DFT results

Crystal, Symmetry, Case, Method, Remark, Result, experiment
L12 NbRu3, -, temp. 300 K, r2SCAN, "metallic, and in good metals electrons carry most of the heat; the lattice part leaves out scattering by electrons, so may be too high", electronic thermal conductivity κe at 300 K estimated using the Wiedemann-Franz law 56 W/m-K; κph 21 W/m-K; phonon thermal conductivity of the isotopically pure crystal 26 W/m-K; lattice thermal conductivity including grain-boundary scattering (100 nm grains) 15 W/m-K; lattice thermal diffusivity 7.7 mm²/s; CV 2.72 MJ/(m³ K); anharmonic phonon linewidth as a percentage of phonon frequency (weighted by heat capacity) 0.57, -
α-V3S, -, temp. 300 K, r2SCAN, "metallic, and in good metals electrons carry most of the heat; the lattice part leaves out scattering by electrons, so may be too high", "electronic thermal conductivity κe at 300 K estimated using the Wiedemann-Franz law 3.9 W/m-K; κL along a 9.9 W/m-K; κL,b 9.9 W/m-K; lattice part of the thermal conductivity along c 12 W/m-K", -
TaW, Fd-3m, temp. 300 K, r2SCAN, "metallic, and in good metals electrons carry most of the heat; the lattice part leaves out scattering by electrons, so may be too high", electronic thermal conductivity κe at 300 K estimated using the Wiedemann-Franz law 100 W/m-K; κph 98 W/m-K; phonon thermal conductivity of the isotopically pure crystal 110 W/m-K; lattice thermal conductivity including grain-boundary scattering (100 nm grains) 41 W/m-K; lattice thermal diffusivity 41 mm²/s; CV 2.36 MJ/(m³ K); anharmonic phonon linewidth as a percentage of phonon frequency (weighted by heat capacity) 0.10, -
Ta2AlC MAX phase, P6_3/mmc, temp. 300 K, r2SCAN, "metallic, and in good metals electrons carry most of the heat; the lattice part leaves out scattering by electrons, so may be too high", electronic thermal conductivity κe at 300 K estimated using the Wiedemann-Franz law 55 W/m-K; κph 40 W/m-K; phonon thermal conductivity of the isotopically pure crystal 40 W/m-K; lattice thermal conductivity including grain-boundary scattering (100 nm grains) 19 W/m-K; lattice thermal diffusivity 17 mm²/s; CV 2.36 MJ/(m³ K); anharmonic phonon linewidth as a percentage of phonon frequency (weighted by heat capacity) 0.44, thermal conductivity 28.4 W/(m K) (298 K)
α-pentatantalum trisilicide, I4/mcm, temp. 300 K, r2SCAN, "metallic, and in good metals electrons carry most of the heat; the lattice part leaves out scattering by electrons, so may be too high", electronic thermal conductivity κe at 300 K estimated using the Wiedemann-Franz law 9.9 W/m-K; lattice thermal conductivity κL of an individual 100 nm crystallite along the a axis 6.0 W/m-K; intragranular κ_lat along the b axis (grain size 100 nm) 6.0 W/m-K; intragranular κ_lat along the c axis (grain size 100 nm) 7.1 W/m-K, -
RhSn2, I4/mcm, temp. 300 K, r2SCAN, "metallic, and in good metals electrons carry most of the heat; the lattice part leaves out scattering by electrons, so may be too high", electronic thermal conductivity κe at 300 K estimated using the Wiedemann-Franz law 39 W/m-K; κph 2.5 W/m-K; phonon thermal conductivity of the isotopically pure crystal 2.5 W/m-K; lattice thermal conductivity including grain-boundary scattering (100 nm grains) 1.9 W/m-K; lattice thermal diffusivity 1.2 mm²/s; CV 2.04 MJ/(m³ K); anharmonic phonon linewidth as a percentage of phonon frequency (weighted by heat capacity) 3.4, -
ε-tantalum nitride, P-62m, temp. 300 K, r2SCAN, "metallic, and in good metals electrons carry most of the heat; the lattice part leaves out scattering by electrons, so may be too high", "electronic thermal conductivity κe at 300 K estimated using the Wiedemann-Franz law 64 W/m-K; κL along a 140 W/m-K; κL,b 140 W/m-K; lattice part of the thermal conductivity along c 320 W/m-K", "thermal conductivity 8.31 W/(m K) (ε, hexagonal)"
TiPt8, I4/mmm, temp. 300 K, r2SCAN, "metallic, and in good metals electrons carry most of the heat; the lattice part leaves out scattering by electrons, so may be too high", "electronic thermal conductivity κe at 300 K estimated using the Wiedemann-Franz law 60 W/m-K; κL along a 4.9 W/m-K; κL,b 4.9 W/m-K; lattice part of the thermal conductivity along c 5.9 W/m-K", -
hexagonal Ni3Sn, -, temp. 300 K, r2SCAN, "metallic, and in good metals electrons carry most of the heat; the lattice part leaves out scattering by electrons, so may be too high", "electronic thermal conductivity κe at 300 K estimated using the Wiedemann-Franz law 64 W/m-K; κL along a 5.9 W/m-K; κL,b 5.9 W/m-K; lattice part of the thermal conductivity along c 8.2 W/m-K", -
Mo2Ga2C, P6_3/mmc, temp. 300 K, r2SCAN, "metallic, and in good metals electrons carry most of the heat; the lattice part leaves out scattering by electrons, so may be too high", "electronic thermal conductivity κe at 300 K estimated using the Wiedemann-Franz law 27 W/m-K; κL along a 9.3 W/m-K; κL,b 9.3 W/m-K; lattice part of the thermal conductivity along c 6.7 W/m-K", -
Ta5Ge3, I4/mcm, temp. 300 K, r2SCAN, "metallic, and in good metals electrons carry most of the heat; the lattice part leaves out scattering by electrons, so may be too high", electronic thermal conductivity κe at 300 K estimated using the Wiedemann-Franz law 22 W/m-K; κph 9.2 W/m-K; phonon thermal conductivity of the isotopically pure crystal 9.3 W/m-K; lattice thermal conductivity including grain-boundary scattering (100 nm grains) 5.2 W/m-K; lattice thermal diffusivity 3.9 mm²/s; CV 2.36 MJ/(m³ K); anharmonic phonon linewidth as a percentage of phonon frequency (weighted by heat capacity) 0.46, -
Ni5Ge3, C2/c, temp. 300 K, r2SCAN, "metallic, and in good metals electrons carry most of the heat; the lattice part leaves out scattering by electrons, so may be too high", "Wiedemann–Franz estimate of the electron thermal conductivity in PBEsol at 300 K 21 W/m-K; κL along a 1.5 W/m-K; κL,b 1.5 W/m-K; lattice part of the thermal conductivity along c 1.4 W/m-K", -
CoRu3, P-6m2, at 300 K, r2SCAN, "metallic, and in good metals electrons carry most of the heat; the lattice part leaves out scattering by electrons, so may be too high", "Wiedemann–Franz estimate of the electron thermal conductivity in PBEsol at 300 K 75 W/m-K; κL along a 17 W/m-K; κL,b 17 W/m-K; lattice part of the thermal conductivity along c 15 W/m-K", -
Pt2Sn3, P6_3/mmc, temp. 300 K, r2SCAN, "metallic, and in good metals electrons carry most of the heat; the lattice part leaves out scattering by electrons, so may be too high", electronic thermal conductivity κe at 300 K estimated using the Wiedemann-Franz law 49 W/m-K; κph 1.5 W/m-K; phonon thermal conductivity of the isotopically pure crystal 1.5 W/m-K; lattice thermal conductivity including grain-boundary scattering (100 nm grains) 1.2 W/m-K; lattice thermal diffusivity 0.79 mm²/s; CV 1.86 MJ/(m³ K); anharmonic phonon linewidth as a percentage of phonon frequency (weighted by heat capacity) 3.5, -
Co2Al9, P2_1/c, temp. 300 K, r2SCAN, "metallic, and in good metals electrons carry most of the heat; the lattice part leaves out scattering by electrons, so may be too high", electronic thermal conductivity κe at 300 K estimated using the Wiedemann-Franz law 26 W/m-K; κph 4.3 W/m-K; phonon thermal conductivity of the isotopically pure crystal 4.3 W/m-K; lattice thermal conductivity including grain-boundary scattering (100 nm grains) 3.1 W/m-K; lattice thermal diffusivity 1.7 mm²/s; CV 2.47 MJ/(m³ K); anharmonic phonon linewidth as a percentage of phonon frequency (weighted by heat capacity) 1.7, -
D019 WIr3, -, temp. 300 K, r2SCAN, "metallic, and in good metals electrons carry most of the heat; the lattice part leaves out scattering by electrons, so may be too high", "electronic thermal conductivity κe at 300 K estimated using the Wiedemann-Franz law 41 W/m-K; κL along a 20 W/m-K; κL,b 20 W/m-K; lattice part of the thermal conductivity along c 34 W/m-K", -
In3S4, Fd-3m, at 300 K, r2SCAN, "metallic, and in good metals electrons carry most of the heat; the lattice part leaves out scattering by electrons, so may be too high", electronic thermal conductivity κe at 300 K estimated using the Wiedemann-Franz law 5.0 W/m-K; κph 1.0 W/m-K; phonon thermal conductivity of the isotopically pure crystal 1.0 W/m-K; lattice thermal conductivity including grain-boundary scattering (100 nm grains) 0.91 W/m-K; lattice thermal diffusivity 0.62 mm²/s; CV 1.62 MJ/(m³ K); anharmonic phonon linewidth as a percentage of phonon frequency (weighted by heat capacity) 6.8, -
CrB-type vanadium monoboride, -, temp. 300 K, r2SCAN, "metallic, and in good metals electrons carry most of the heat; the lattice part leaves out scattering by electrons, so may be too high", "electronic thermal conductivity κe at 300 K estimated using the Wiedemann-Franz law 73 W/m-K; κL along a 160 W/m-K; κL,b 140 W/m-K; lattice part of the thermal conductivity along c 180 W/m-K", -
rock salt hafnium carbide, Fm-3m, temp. 300 K, r2SCAN, "metallic, and in good metals electrons carry most of the heat; the lattice part leaves out scattering by electrons, so may be too high", electronic thermal conductivity κe at 300 K estimated using the Wiedemann-Franz law 56 W/m-K; κph 72 W/m-K; phonon thermal conductivity of the isotopically pure crystal 84 W/m-K; lattice thermal conductivity including grain-boundary scattering (100 nm grains) 35 W/m-K; lattice thermal diffusivity 29 mm²/s; CV 2.51 MJ/(m³ K); anharmonic phonon linewidth as a percentage of phonon frequency (weighted by heat capacity) 0.57, thermal conductivity 22.2 W/(m K) (cubic)
beta-MoNi4, -, temp. 300 K, r2SCAN, "metallic, and in good metals electrons carry most of the heat; the lattice part leaves out scattering by electrons, so may be too high", "electronic thermal conductivity κe at 300 K estimated using the Wiedemann-Franz law 22 W/m-K; κL along a 18 W/m-K; κL,b 18 W/m-K; lattice part of the thermal conductivity along c 22 W/m-K", -
NiAs-type AlP, P63/mmc, at 300 K, r2SCAN, "metallic, and in good metals electrons carry most of the heat; the lattice part leaves out scattering by electrons, so may be too high", "electronic thermal conductivity κe at 300 K estimated using the Wiedemann-Franz law 21 W/m-K; κL along a 7.1 W/m-K; κL,b 7.1 W/m-K; lattice part of the thermal conductivity along c 9.6 W/m-K", "AlP (sphalerite, F-43m): thermal conductivity 92 W/(m K) (300 K); AlP (zincblende, F-43m): thermal conductivity 0.9 W/(cm K), or 90 W/(m K)"
A15 Nb3Pt, -, temp. 300 K, r2SCAN, "metallic, and in good metals electrons carry most of the heat; the lattice part leaves out scattering by electrons, so may be too high", "electronic contribution to the thermal conductivity (WF law, PBEsol with SOC, 300 K) 2.6 W/m-K; κph 13 W/m-K; phonon thermal conductivity of the isotopically pure crystal 13 W/m-K; lattice thermal conductivity including grain-boundary scattering (100 nm grains) 8.7 W/m-K; lattice thermal diffusivity 5.6 mm²/s; CV 2.29 MJ/(m³ K); anharmonic phonon linewidth as a percentage of phonon frequency (weighted by heat capacity) 0.61", -
WGe2 (tungsten digermanide), I4/mmm, temp. 300 K, r2SCAN, "metallic, and in good metals electrons carry most of the heat; the lattice part leaves out scattering by electrons, so may be too high", electronic thermal conductivity κe at 300 K estimated using the Wiedemann-Franz law 27 W/m-K; κph 17 W/m-K; phonon thermal conductivity of the isotopically pure crystal 19 W/m-K; lattice thermal conductivity including grain-boundary scattering (100 nm grains) 12 W/m-K; lattice thermal diffusivity 6.5 mm²/s; CV 2.59 MJ/(m³ K); anharmonic phonon linewidth as a percentage of phonon frequency (weighted by heat capacity) 0.44, -
Mn5Si3-type Zr5Si3, P6_3/mcm, temp. 300 K, r2SCAN, "metallic, and in good metals electrons carry most of the heat; the lattice part leaves out scattering by electrons, so may be too high", "electronic thermal conductivity κe at 300 K estimated using the Wiedemann-Franz law 19 W/m-K; κL along a 12 W/m-K; κL,b 12 W/m-K; lattice part of the thermal conductivity along c 17 W/m-K", "thermal conductivity 12.142 W/(m K) (293 K), thermal conductivity 12.1 W/(m K) (293 K)"
L10 platinum manganese, -, temp. 300 K, r2SCAN, "metallic, and in good metals electrons carry most of the heat; the lattice part leaves out scattering by electrons, so may be too high", Wiedemann–Franz estimate of the electron thermal conductivity in PBEsol at 300 K 67 W/m-K; κph 11 W/m-K; phonon thermal conductivity of the isotopically pure crystal 11 W/m-K; lattice thermal conductivity including grain-boundary scattering (100 nm grains) 7.4 W/m-K; lattice thermal diffusivity 4.2 mm²/s; CV 2.68 MJ/(m³ K); anharmonic phonon linewidth as a percentage of phonon frequency (weighted by heat capacity) 0.95, -
D022 titanium trialuminide, -, temp. 300 K, r2SCAN, "metallic, and in good metals electrons carry most of the heat; the lattice part leaves out scattering by electrons, so may be too high", electronic thermal conductivity κe at 300 K estimated using the Wiedemann-Franz law 77 W/m-K; κph 40 W/m-K; phonon thermal conductivity of the isotopically pure crystal 42 W/m-K; lattice thermal conductivity including grain-boundary scattering (100 nm grains) 27 W/m-K; lattice thermal diffusivity 17 mm²/s; CV 2.31 MJ/(m³ K); anharmonic phonon linewidth as a percentage of phonon frequency (weighted by heat capacity) 0.45, thermal conductivity 33.5 W/(m K)
Pt2In3, P-3m1, at 300 K, r2SCAN, "metallic, and in good metals electrons carry most of the heat; the lattice part leaves out scattering by electrons, so may be too high", "electronic thermal conductivity κe at 300 K estimated using the Wiedemann-Franz law 80 W/m-K; κL along a 2.0 W/m-K; κL,b 2.0 W/m-K; lattice part of the thermal conductivity along c 2.1 W/m-K", -
C16 copper dialuminide, -, temp. 300 K, r2SCAN, "metallic, and in good metals electrons carry most of the heat; the lattice part leaves out scattering by electrons, so may be too high", "electronic thermal conductivity κe at 300 K estimated using the Wiedemann-Franz law 130 W/m-K; κL along a 5.4 W/m-K; κL,b 5.4 W/m-K; lattice part of the thermal conductivity along c 6.6 W/m-K", -
NbSn2, Fddd, temp. 300 K, r2SCAN, "metallic, and in good metals electrons carry most of the heat; the lattice part leaves out scattering by electrons, so may be too high", "electronic thermal conductivity κe at 300 K estimated using the Wiedemann-Franz law 5.6 W/m-K; κL along a 2.2 W/m-K; κL,b 2.5 W/m-K; lattice part of the thermal conductivity along c 1.9 W/m-K", -
CrB-type manganese monoboride, -, temp. 300 K, r2SCAN, "metallic, and in good metals electrons carry most of the heat; the lattice part leaves out scattering by electrons, so may be too high", "Wiedemann–Franz estimate of the electron thermal conductivity in PBEsol at 300 K 39 W/m-K; κL along a 75 W/m-K; κL,b 74 W/m-K; lattice part of the thermal conductivity along c 93 W/m-K", "MnB (Pnma): thermal conductivity 7.74 W/(m K), thermal conductivity 7.7 W/(m K)"
D023 MnPd3, I4/mmm, at 300 K, r2SCAN, "metallic, and in good metals electrons carry most of the heat; the lattice part leaves out scattering by electrons, so may be too high", Wiedemann–Franz estimate of the electron thermal conductivity in PBEsol at 300 K 43 W/m-K; κph 5.1 W/m-K; phonon thermal conductivity of the isotopically pure crystal 5.2 W/m-K; lattice thermal conductivity including grain-boundary scattering (100 nm grains) 4.1 W/m-K; lattice thermal diffusivity 1.9 mm²/s; CV 2.67 MJ/(m³ K); anharmonic phonon linewidth as a percentage of phonon frequency (weighted by heat capacity) 1.8, -
HfTe3 (hafnium tritelluride), P2_1/m, temp. 300 K, r2SCAN+rVV10, "metallic, and in good metals electrons carry most of the heat; the lattice part leaves out scattering by electrons, so may be too high", Wiedemann–Franz estimate of the electron thermal conductivity in r2SCAN at 300 K 6.1 W/m-K; κph 3.7 W/m-K; phonon thermal conductivity of the isotopically pure crystal 3.7 W/m-K; lattice thermal conductivity including grain-boundary scattering (100 nm grains) 2.6 W/m-K; lattice thermal diffusivity 2.6 mm²/s; CV 1.39 MJ/(m³ K); anharmonic phonon linewidth as a percentage of phonon frequency (weighted by heat capacity) 1.5, -